[HSEsol] monoclinic AlGa2Sc3N6 in Cm: calculated energy band gap = 3.29 eV
[PBE] rhombohedral AlRu4NbTi2 in R-3m, +1.6% biaxial strain in the (11-20) plane: calculated energy band gap = 0.00 eV
[AM05] HfNbTi2O8 in Pmmm: calculated energy band gap = 0.00 eV
[LDA] trigonal WTiCrN3 in P-3m1: calculated energy band gap = 0.00 eV
[PBE] monoclinic ordered Si3.5Ge1.5C2 in Cm, -1.5% uniaxial strain along [001]: calculated energy band gap = 0.00 eV
[r2SCAN+rVV10] tetragonal TaSi5Ge6 in P-4m2: calculated energy band gap = 0.00 eV
[PBEsol+SOC] tetragonal AlHf in P4/mmm: calculated energy band gap = 0.00 eV
[B3PW91] Al4AsP3 in P-43m: calculated energy band gap = 2.51 eV